Si-I, In on a lattice site, charge 0, spin 1/2, about Cs symmetry, nucleus: Si with 3 Si at 2.33 to 2.35 Å and 1 In at 2.53 Å, 4.13 Å from the atom with the most spin, mean of 2 alike by PBEsol on HSE06 geometries (remark: the cell is far too small for this state) → net spin on the atom (in its Voronoi cell) 0.019 electrons